crystal & case & theory & remark & ¹³⁹La Fermi contact hyperfine coupling [MHz] & axial component T of the ¹³⁹La A-tensor (A∥ = a_iso + 2T) [MHz] \\
\hline
A-type lanthanum(III) oxide & point defect C(O), charge 0, spin 1, on the O site with 6 La at a mean 2.73 Å, about C2h symmetry, nucleus: La with 6 O at 2.34 to 2.74 Å and 1 C at 2.80 Å, 2.8 Å from the atom with the most spin, mean of 2 alike & HSE06 & the isotropic part lacks core polarization & 11.1 & 7.37 \\